First-principles data

Ag6InSn (space group #67), (2,2) superlattice / r2SCAN / mean distance from Sn to its 12 nearest neighbours: 2.984 Å